Simulation summary

With ωB97M-V/SMD//B3LYP-D4 with no outer waters, we obtain for aqueous [Co(H2PO4)(H2O)5]⁺ (octahedral, quartet, ligand bound by 1 phosphoryl O, protonated at phosphoryl O ×2; ligand, in any protonation state: phosphate) a Wiberg bond order from Co to the ligand's phosphoryl O of 0.19, a lowest Co–OH2 Wiberg bond index of 0.15 and a largest Wiberg index between cobalt and any aqua ligand of 0.16.